DFT results

According to r²SCAN+rVV10 shifted to the HSE06 gap, BSe$_2$ (boron diselenide) (P2$_1$/c, no. 14) has a calculated onset energy in excess of the band gap E$_g$ of 0.43 eV, a direct optical absorption onset E$_{onset}$ at 10 μm⁻¹ of 3.22 eV, an α at 589 nm (direct transitions only) of 0.00 per μm and an ideal solar cell efficiency for a 0.5 μm thick absorber with direct absorption only of 5.5 %. At the r²SCAN+rVV10 level, RbNa$_2$Te$_4$ (C2/c, no. 15) shows a size of the Na NMR quadrupolar coupling C$_Q$ of 1.36 MHz and a highest nuclear quadrupole resonance frequency of sodium of 0.743 MHz. At the DFT-r2SCAN level, Sr$_2$Ge$_3$O$_8$ (P2$_1$/c, no. 14) shows a nearest-neighbour Ge–O distance of 1.70 angstrom and a nearest-neighbour Sr–O distance of 2.47 angstrom. At the DFT-r2SCAN level, FeCoPdPt (I$\bar{4}$m2, no. 119) shows a μ$_{0M}$ of 1.29 T and a spin polarization at E$_F$ of -41 %.